With DFT-PBEsol, we obtain for the Mn_Co defect in orthorhombic CrIrCo2 (space group Cmcm) (sublattice concentration 1/16) a unit-cell parameter a of 5.084 Å, a b-axis lattice constant of 8.787 Å, a cell parameter along the c axis of 4.019 Å, a mean dopant-site bond length (CN = 12) of 2.503 Å and a relative change in volume per atom of -0.098 %.